Simulation summary

Zr3CN2 (10-12) surface [P6_3/mmc, hexagonal] by r²SCAN -> γ_surf 2.1 J/m²
Sc2SeS2 (010) surface [Immm, orthorhombic] by r²SCAN -> γ_surf 0.5 J/m²
Hf2SiC (10-11) surface [P6_3/mmc, hexagonal] by r²SCAN -> γ_surf 2.1 J/m²
zinc gallium oxide (Zn2Ga2O5) [R3m, rhombohedral], (10-11)-oriented surface by r²SCAN -> γ_surf 1.2 J/m²
ordered CsIn0.5Ga0.5F3 (02-21) surface [R3, rhombohedral] by r2SCAN+rVV10 (remark: perhaps lowered by a distortion) -> γ_surf 0.3 J/m²
AgB3O5 (201) surface [Pna2_1, orthorhombic] by r²SCAN -> γ_surf 0.8 J/m²
Ba4Mg2Cd2SbAs3F4 (011) surface [Cmm2, orthorhombic] by r²SCAN -> γ_surf 0.5 J/m²
La5NiBi3 intermetallic [P-62m, hexagonal], (10-11)-oriented surface by r²SCAN -> γ_surf 0.8 J/m²
CuHgZnBeAlTe5 (150) surface [C2, monoclinic] by r2SCAN+rVV10 -> γ_surf 0.5 J/m²
PdPt3Hg4 intermetallic [P4/mmm, tetragonal], (421)-oriented surface by PBEsol -> γ_surf 1.1 J/m²
RbNbW2O9 [Cmm2], (110) surface, another cut by r²SCAN (remark: may be polar) -> γ_surf 1.7 J/m²
orthorhombic Mn2B (131) surface by r²SCAN -> γ_surf 2.7 J/m²
rubidium scandium sulfide (Rb3Sc8S12) [C2/m, monoclinic], (13-3)-oriented surface by r2SCAN+rVV10 -> γ_surf 0.6 J/m²
MnNi2In2 intermetallic [P-3m1, trigonal], (0001)-oriented surface by r²SCAN -> γ_surf 1.0 J/m²
magnesium copper silicide (MgCu2Si2) [I4/mmm, tetragonal], (116)-oriented surface by r²SCAN -> γ_surf 1.2 J/m²
LaBi11AuTa3O28 [P1], (011) surface by r²SCAN (remark: may be polar) -> γ_surf 0.7 J/m²